compound; space group; system; method; remark; CBM effective mass [m_e]
tetragonal Ti2SrBaO6; #123; ε_biax = +1.2% in the (110) plane; DFT (PBEsol); -; 0.56
monoclinic ordered Ge1.5Si1.5N4; #6; -; GLLB-SC; -; 0.37
trigonal Zn6S5Se; #156; -; DFT (PBEsol); -; 0.16
cubic PbTlI3; #221; at 2 GPa; PW91; -; 0.12
tetragonal SnTiSr2O6; #83; constrained to the Sr2HfSnO6 lattice; PW91; -; 0.41
ScGa4Al3N8; Pm; -3% uniaxial strain along [100]; DFT (PBEsol); -; 0.25
pyrophanite (TiMnO3); #148; -; rev-vdW-DF2+U; doubtful; 3.05
Sn3ZrS8; -; sheet, -1.5% in-plane uniaxial strain perpendicular to the shortest lattice vector; DFT-LDA; doubtful: the differences between the cells may be largely numerical noise or rounding; 0.35